Calculated properties

DLPNO-CCSD(T)/CBS//B3LYP-D4 plus ωB97M-V/SMD solvation with no outer waters and a literature proton hydration energy predicts that the protolytic equilibrium [MoO₂F₂(H₂O)₂] ⇌ H⁺ + [MoO₂F₂(OH)]⁻ + H₂O in aqueous medium (remark: the same calculation in ωB97M-V/SMD missed its lab check; the method's mean absolute error on like measurements is 4.4 log units) has a pK_a at 25 °C of 3.9.